Computed values

Calculations on Ba1 Ca2 Mg1 [P4/mmm] with DFT (PBEsol) yield an elastic Debye temperature of 189.9 K.